zinc-blende GaAs in F-43m, B on Ga's site next to a vacancy of Ga, charge -1, spin 1, about Cs symmetry, nucleus: As with 3 Ga at 2.44 to 2.46 Å, 3.78 Å from the atom with the most spin, mean of 2 alike
functional: PBEsol on HSE06 geometries
remark: rough, as it's sensitive to the k-mesh
⁷⁵As nuclear quadrupole coupling constant: 23.7 MHz